Calculated properties

| formula | case | theory | remark | mean nearest-neighbour distance of phosphorus [angstrom] | P displacement from the substitutional site [angstrom] | mean bond distance between the atom to be replaced and its first neighbours in the perfect host crystal [angstrom] | average linear lattice expansion if the cell were free to relax [%] | relative c-axis expansion expected on cell optimization [%] | fractional change in lattice spacing normal to c if the supercell were relaxed [%] |
|---|---|---|---|---|---|---|---|---|---|
| P-doped γ-InSe (space group R3m), 2% P on the Se sublattice, 3.4×10²⁰ cm⁻³ | bulk layered crystal, periodic array of neutral dopants, site beside 3 In (in its layer's lower half, along z), at the undoped r2SCAN+rVV10 lattice, site symmetry 3m | r2SCAN+rVV10 | not checked against measurements; another form is close in energy, and other methods may prefer it | 2.512 | 0.06 | 2.645 | -0.154 | -0.799 | 0.169 |